Simulation summary

| compound | system | theory | remark | activation energy offset from nickel self-diffusion by vacancy hopping (migration energy difference minus vacancy binding energy) [eV] |
|---|---|---|---|---|
| Ru on Ni's site in amorphous Ni60Nb40 | mean over sites | r2SCAN | this method missed its lab check; a learned potential made the glass; only 2 sites gave a value; sites were chosen for an easy hop of the host's atom | -0.11 |
| Ru substituted at the Ni position in non-crystalline Ni$_{55}$W$_{45}$ | sample mean, one value per site | r2SCAN | this method missed its lab check; a learned potential made the glass; only 2 sites gave a value; sites were chosen for an easy hop of the host's atom | -0.04 |
| Ru substituted at the Ni position in non-crystalline Ni$_{50}$Zr$_{50}$ | sample mean, one value per site | RPBE on r2SCAN geometries | the same calculation in r2SCAN missed its lab check; a learned potential made the glass; only 1 site gave a value; sites were chosen for an easy hop of the host's atom | 0.07 |
| Mo on Ni's site in amorphous Ni60Nb40 | mean over sites | r2SCAN | this method missed its lab check; a learned potential made the glass; only 1 site gave a value; sites were chosen for an easy hop of the host's atom | -0.09 |